bare, unpassivated (001) surface of the monoclinic polymorph of HfO2, surface Hf atom (bonded to 5 O, and to C of the adsorbate; 0.7 Å below the adsorbate-free surface's top heavy atom) beside intact adsorbed InMe3, 0.95 nm⁻² coverage; r2SCAN on r2SCAN+rVV10 geometries (remark: the surface is metastable, as it has a lower form); ground-state Bader charge of Hf 2.56 e; Bader charge on Hf in the core-hole state, including the charge of the hole 2.63 e